First-principles data

ZrSc2RhCu2Al3 in Amm2 / DFT-PBEsol / N(E) within ~0.4 eV of EF 0.690 states/eV per atom / Zr₃RhCu₂Al₃–Sc₃RhCu₂Al₃ mixing energy (P-62m endmembers as reference) 10.90 meV/atom
barium titanium indium oxide (Ba₃Ti₂InO₉) in P-3m1 / DFT (r2SCAN) / N(E) within ~0.4 eV of EF 0.453 states/eV per atom / spin polarization near the Fermi level -45.26 % / max. atomic spin moment ms 0.235 μB
NbMoAg₂Al₄ intermetallic in Pmm2 / hybrid DFT (HSE06) / N(E) within ~0.4 eV of EF 0.508 states/eV per atom
YPt₂Cu₂ intermetallic in I4/mmm, neutral vacant Pt site (Va_Pt), 25 atoms per supercell / DFT-PBEsol / N(E) within ~0.4 eV of EF 0.357 states/eV per atom
tantalum manganese sulfide (TaMn₂S₆) in C2/m / rVV10 / N(E) within ~0.4 eV of EF 0.412 states/eV per atom / spin polarization near the Fermi level -65.20 % / max. atomic spin moment ms 2.531 μB
Ti₆MoNi intermetallic in I4/mmm / BEEF-vdW / N(E) within ~0.4 eV of EF 1.425 states/eV per atom
In₅GaN₄Sb₂ in Cm, N-site As (As_N) (site 3 of 4), with 25% arsenic / optB88-vdW / N(E) within ~0.4 eV of EF 0.185 states/eV per atom
HfZrN2 in P-6m2, Ta substituting for Zr, 1 in 9 / DFT (LDA) / N(E) within ~0.4 eV of EF 0.264 states/eV per atom
Ag₄Al₃ intermetallic in R3m, neutral Ag on the Al site (Ag_Al) (site 2 of 3), 28 atoms per supercell / hybrid DFT (HSE06) / N(E) within ~0.4 eV of EF 0.248 states/eV per atom
niobium tungsten sulfide (NbWS₄) in R3m, neutral Nb on the W site (Nb_W) (site 1 of 2), 36 atoms per supercell / HSEsol+SOC / N(E) within ~0.4 eV of EF 0.366 states/eV per atom
FeCo₇Ni₂ intermetallic in P3m1, Co-site Zn (Zn_Co) (site 3 of 7), with 14.3% zinc / hybrid DFT (HSE06) (remark: doubtful: the run may have ended in a false, metastable or unconverged electronic or spin state) / N(E) within ~0.4 eV of EF 0.326 states/eV per atom / spin polarization near the Fermi level -37.08 % / total magnetic moment per cell 15.45 μB / max. atomic spin moment ms 3.001 μB
zirconium lead antimonide (Zr₅Pb₃Sb) in P6₃/mcm, neutral Pb on the Zr site (Pb_Zr) (8-fold site), 36 atoms per supercell / r2SCAN+rVV10 / N(E) within ~0.4 eV of EF 0.523 states/eV per atom
Ag₆Sn₅ intermetallic in C2/c / r2SCAN+D3(BJ)-ATM / N(E) within ~0.4 eV of EF 0.356 states/eV per atom
Ba₄Cu₄P₂SbAs in Imm2 / AM05 / N(E) within ~0.4 eV of EF 0.237 states/eV per atom
Fe2C in Pbcm / DFT (r2SCAN) / N(E) within ~0.4 eV of EF 0.552 states/eV per atom / spin polarization near the Fermi level -46.04 % / max. atomic spin moment ms 2.562 μB
YRu₂GeP in I4mm, Ru-site Cu (Cu_Ru), 1 in every 10 substituted / DFT-PBEsol / N(E) within ~0.4 eV of EF 0.444 states/eV per atom